Calculations on TiBiRu2O6 (R3) with WC (remark: doubtful: it includes the strain energy of another functional's geometry) yield a ΔHf of -1.43 eV atom⁻¹.

With SevenNet-l3i5+D3(BJ) (machine-learned potential), we obtain for a two-dimensional crystal of BiTeCl (bismuth tellurochloride) (P63mc) (1 layer thick) a ΔHf of -0.56 eV atom⁻¹.

With GGA-PBE, we obtain for ZnTe (zinc telluride) (F-43m) a ΔHf of -0.46 eV atom⁻¹. When it is measured, the formation enthalpy is -120.5 kJ/mol (zincblende, 298 K).

Calculations on W3MoSe4Te4 (Cm) with rVV10 (remark: doubtful: it includes the strain energy of another functional's geometry) yield a ΔHf of -0.18 eV atom⁻¹.

Calculations on Pt2GeSi (Pmc21) with GGA-PBE yield a ΔHf of -0.55 eV atom⁻¹.

Calculations on NiCuAl2 (P4/mmm) with LDA yield a ΔHf of -0.49 eV atom⁻¹.

With PET-MAD-S 1.6+D3(BJ) (machine-learned potential), we obtain for Ba5Sr3Zn4S12 (Pm) a ΔHf of -2.07 eV atom⁻¹.

With SCAN, we obtain for NbWS3Te (Pmm2) (remark: doubtful: it includes the strain energy of another functional's geometry) a ΔHf of -0.82 eV atom⁻¹.

With GGA-PBEsol, we obtain for Na2Au2TeSe (Amm2) (remark: doubtful: it includes the strain energy of another functional's geometry) a ΔHf of -0.47 eV atom⁻¹.

With GGA-PBEsol, we obtain for Ag2CuSn (Pmn21) a ΔHf of 0.01 eV atom⁻¹.

Calculations on In2PSb (R3m) with GGA-PBE yield a ΔHf of -0.12 eV atom⁻¹.

With PET-OMAD-S (machine-learned potential), we obtain for AlTaTe4 (P2/m) (remark: doubtful: it includes the strain energy of another functional's geometry) a ΔHf of -0.27 eV atom⁻¹.

With r2SCAN+rVV10, we obtain for PdNi7Ge4Si4 (Pm) (remark: doubtful: it includes the strain energy of another functional's geometry) a ΔHf of -0.38 eV atom⁻¹.

With r²SCAN, we obtain for Sr3ZrSn2O9 (Cmmm) (remark: doubtful: it includes the strain energy of another functional's geometry) a ΔHf of -2.89 eV atom⁻¹.

With PBE+D3(BJ), we obtain for SnZnSe2 (R3m) a ΔHf of -0.40 eV atom⁻¹.

Calculations on TiMoN2 (P-6m2) with SevenNet-l3i5 (machine-learned potential) yield a ΔHf of -1.00 eV atom⁻¹.